crystal & case & theory & remark & result \\
\hline
amorphous Si$_3$N$_4$ film surface with NH$_2$ and NH site densities of 4.3 and 4.3 nm⁻², respectively & reaction N-H* + HfCp(NMe2)3 → N-Hf(NMe2)3* + CpH (HfCp(NMe2)3 = (cyclopentadienyl)tris(dimethylamido)hafnium), 1.16 nm² cell & r2SCAN+rVV10 & not checked against measurements; its edge-sharing tetrahedra may be unusually reactive; one patch of a glass that a learned potential made; the slab has a lower form & reaction energy before product desorption, relative to the separated reactants -0.54 eV; ΔE$_r$ for non-interacting reactants going to non-interacting products -0.12 eV; gaseous product desorption energy 0.42 eV \\
OH-terminated amorphous Al$_2$O$_3$ (7.2 OH nm⁻²) & reaction O-H* + MoO2Cl2 → O-MoO2Cl* + HCl at a full inhibitor layer of (dimethylamino)dimethyl(octyl)silane (bound by SiMe2(nOct)(NMe2) + H* → SiC10H23* + C2H7N; 2.7 per nm²), 1.11 nm² cell & r2SCAN+rVV10 & not checked against measurements; one patch of a glass that a learned potential made; the slab has a lower form & ΔE$_r$ for non-interacting reactants going to non-interacting products 0.10 eV \\
OH-functionalized 4H-SiC(0001) with one group on each top-layer Si atom & reaction O-H* + Hf(MeCp)2Me(OMe) → O-Hf(MeCp)2(OMe)* + CH4 (Hf(MeCp)2Me(OMe) = methoxo(methyl)bis(methylcyclopentadienyl)hafnium), 0.98 nm² cell & optB88-vdW//r2SCAN+rVV10 & not checked against measurements; on the hexagonally stacked one of this polytype's two terraces & reaction energy before product desorption, relative to the separated reactants -1.50 eV; ΔE$_r$ for non-interacting reactants going to non-interacting products -1.23 eV; energy of the separated products relative to the separated reactants, with surface annealing -1.79 eV; gaseous product desorption energy 0.26 eV \\
clean molybdenum (110) surface & reaction Mo(CO)6 → Mo(CO)5* + CO* at a full inhibitor layer of diethyl sulfide (bound by Et2S → C2H5S* + C2H5*; 2.6 per nm²), 1.54 nm² cell & optB88-vdW//r2SCAN+rVV10 & not checked against measurements; other bonds change too; the inhibitors move aside, over an unknown barrier & reaction energy before product desorption, relative to the separated reactants -1.68 eV \\
clean ruthenium (0001) surface & reaction C4H11OSi* + H2 → SiMe3(OMe) + H* at a full inhibitor layer of methoxytrimethylsilane (bound by SiMe3(OMe) → SiC4H11O* + ½ H2; 2.5 per nm²), 1.57 nm² cell & RPBE//r2SCAN+rVV10 & r2SCAN+rVV10 missed its lab check on layers' densities and losses; some of the layer's molecules broke further as it was packed & reaction energy before product desorption, relative to the separated reactants -0.92 eV; ΔE$_r$ for non-interacting reactants going to non-interacting products -1.83 eV; gaseous product desorption energy -0.91 eV \\
clean C54-TiSi$_2$(001) & reaction HfCp(OMe)3 → Hf(OMe)3* + C5H5* (HfCp(OMe)3 = (cyclopentadienyl)trimethoxohafnium), 1.57 nm² cell & rev-vdW-DF2//r2SCAN+rVV10 & not checked against measurements; other bonds change too; the slab has a lower form & reaction energy before product desorption, relative to the separated reactants -3.15 eV \\
Si(100)-(2×1), with one H on each dimer atom, carrying the product of Ru(PhEt)(Et-chd) → Ru(PhEt)* + Et-chd & reaction RuH(PhEt)* + H2 → RuH2(PhEt·H)*, 1.18 nm² cell & rev-vdW-DF2//r2SCAN+rVV10 & not checked against measurements; the path runs on past a lower product; the precursor's own reaction is doubtful & reaction energy before product desorption, relative to the separated reactants 1.09 eV \\
bare TiN(100) & reaction C2H5S2* → C2H4 + HS* + S* at a full inhibitor layer of 1,2-ethanedithiol (bound by ethanedithiol → C2H5S2* + ½ H2; 3.4 per nm²), 1.78 nm² cell & RPBE//r2SCAN+rVV10 & r2SCAN+rVV10 missed its lab check on layers' densities and losses; other bonds change too; the products may lie far above their lowest places; the reference surface relaxed to a lower form & energy change of reaction, with the products still adsorbed 0.09 eV \\
SiO$_2$(101) (α-cristobalite, 4.9 Si-H/nm²) & reaction Si-H* + Mo(PhEt)2 → Si-Mo(PhEt)(PhEt·H)* (Mo(PhEt)2 = bis(ethylbenzene)molybdenum), 1.63 nm² cell & r2SCAN+rVV10 & not checked against measurements; the path runs on past a lower product & reaction energy before product desorption, relative to the separated reactants 0.80 eV \\
OH-terminated amorphous HfO$_2$ (6.7 OH nm⁻²) & reaction Hf(NMe2)4 → HfC8H24N4(H)* (in which the surface's O-H bond parts, with what it took from the surface in brackets; Hf(NMe2)4 = tetrakis(dimethylamido)hafnium) at a full inhibitor layer of imidazole (bound by imidazole + OH* → C3H3N2* + H2O; 3.3 per nm²), less one molecule per cell,, 1.19 nm² cell & ωB97M-V//r2SCAN+rVV10 & not checked against measurements; one patch of a glass that a learned potential made & reaction energy before product desorption, relative to the separated reactants -2.24 eV \\
clean cobalt (0001) surface & reaction HfCp2Me2 → Hf(C5H5)2Me* + Me* (HfCp2Me2 = bis(cyclopentadienyl)dimethylhafnium), 0.84 nm² cell & RPBE//r2SCAN+rVV10 & not checked against measurements & reaction energy before product desorption, relative to the separated reactants, with the surface annealed 0.78 eV \\
amorphous MoO3 with 4.1 OH per nm² (a model of molybdenum's native oxide) & reaction [C4H9O3P]H* + Hf(NMe2)4 → [C4H9O3P]Hf(NMe2)3* + HNMe2 (Hf(NMe2)4 = tetrakis(dimethylamido)hafnium) at a full inhibitor layer of butylphosphonic acid (bound by BuPO3H2 + OH* → PC4H10O3* + H2O; 3.4 per nm²), less one molecule per cell,, 1.46 nm² cell & r2SCAN+rVV10 & not checked against measurements; may be too low, as electrons probably enter the slab's coarsely sampled conduction band; one patch of a glass that a learned potential made; the reference layer relaxed to a lower form & reaction energy before product desorption, relative to the separated reactants -3.40 eV \\